DFT results

Crystal & Case & Method & Remark & Result \\
\hline
InGaZnO$_4$ quenched into the amorphous state at 3 K ps⁻¹ & Ga atom (neighbours O at 1.81, 1.83 and 1.89 Å; H at 1.67 Å; nearest metal Zn at 3.01 Å; 1.67 Å from the defect) at an O vacancy holding two H (charge +2; as one H on metal and a hydroxyl; the missing O was bonded to 2 In and 1 Ga; nearest metals Ga at 1.9 Å, In at 2.0 Å, In at 2.3 Å, Ga at 3.3 Å and Zn at 3.6 Å) & LAK on r²SCAN geometries & such values missed their lab check; a learned potential made the glass & gallium-71 quadrupolar coupling C_Q -14.1 MHz; asymmetry parameter η of the electric field gradient tensor 0.69 \\
silanol-terminated SiO$_2$(101) in the α-cristobalite structure, α$_{OH}$ = 4.9 OH/nm² (single silanols only) & reaction O-H* + B2H6 → O-B2H5* + H2 (first ligand exchange), 1.63 nm² supercell & ωB97M-V//r²SCAN+rVV10 with a CCSD(T) cluster correction & r2SCAN+rVV10 missed its lab check on barriers; a lower path may exist; other bonds change too & energy barrier measured from the adsorbed state 1.08 eV; ΔE‡ measured from the infinitely separated reactants 0.77 eV; reverse barrier from the adsorbed products 0.76 eV; effective energy barrier including the desorption step (largest climb from any state to any later state) 1.08 eV \\